Computed values

At the DFT-r2SCAN level, Mn2PrGeSi (#107) (remark: 4f moments left out) shows a magnetic moment of 0.00 μB/atom.
According to DFT-r2SCAN, Mn5VC3 (#10) (remark: the magnetic order is undecided) has a highest magnetic moment on any atom of 2.61 μB, a spontaneous magnetization of 1.60 T, a magnitude of the spin polarization at the Fermi level of 9 % and an energy advantage of parallel spin alignment over the best alternative arrangement of 0.0 meV per magnetic atom.